PBEsol gives mercury at the zinc position (next to 2 Ge and 1 Zn) in La2Zn3Ge (lanthanum zinc germanide) (space group Pmm2, No. 25) (1 in 12) a substitutional energy of -0.1 eV.